| formula | space group | system | theory | remark | result |
|---|---|---|---|---|---|
| fluorite-type CoSi2 | - | (001) biaxial strain, ε = +1% | LDA | without LO-TO splitting | top optical phonon 355 cm-1 |
| ZnCdTe2 | No. 115 | - | r2SCANh | - | calculated smallest direct gap 1.753 eV |